Simulation summary

Si2CSn (space group Fmm2), +1.5% biaxial strain in the (010) plane | PBEsol | mean atomic volume: 18.9 Å³/atom
rhombohedral Cd3Zn2Se2Te3 (space group R3m, #160) | r2SCAN | softest optical mode frequency at q = 0 (negative if unstable): 23.95 1/cm
triclinic AlPS2TeSe (space group P1, #1), m/n superlattice, m = 1, n = 1 | LDA | average electron effective mass: 0.76 m_0
orthorhombic ordered Hf0.5Ti0.5C (space group Pmmn, #59) | PET-OMAD-S (machine-learned potential) | bulk modulus: 244 GPa